Computed values

PBEsol gives spinel MgRh2O4 a direction-averaged hole mass mh (harmonic mean) of 2.778 m_e.